First-principles data

aluminum substituting for gallium together with added fluorine near the amorphous Al2O3/amorphous InGaZnO4 interface, 2.2 Å from interface 1 on the amorphous InGaZnO4 side / r²SCAN (remark: one site in one model; an unsure charge correction; includes a wider rearrangement of the stack; not checked against measurements) / binding energy (positive if bound) relative to interstitial F 6.3 Å into the amorphous InGaZnO4 (Fermi level at the CBM of amorphous InGaZnO4) 0.30 eV